Calculated properties

[PET-OMAD-S (machine-learned potential)] ordered In0.125Ga0.875P0.625As0.375 [Cm, #8], neutral In-on-As antisite defect (site 2 of 3), 32-site supercell, all Δμ = 0 relative to the elemental phases: formation energy = 2.30 eV
[r2SCAN meta-GGA] rubidium gold silicide (RbAu3Si) [R3, #146], neutral Au-on-Si antisite defect, 35-site supercell, all Δμ = 0 relative to the elemental phases: formation energy = 1.41 eV